Simulation summary

## Zn$_{23}$Zr$_{6}$Mg (space group Fm$\bar{3}$m, No. 225)
r2SCAN results
ħω_p: 2.36 eV
rms Fermi velocity ⟨v_F²⟩^(1/2): 3.75 ×10⁵ m/s
product of resistivity and mean free path: 37.0 ×10⁻¹⁶ Ω m²

## Pd2TiAl (space group P4/mmm)
r2SCAN results
width of the hyperbolic frequency range: 0.00 eV
mean imaginary dielectric constant ε₂ due to interband transitions at wavelengths of 800 to 2500 nm: 32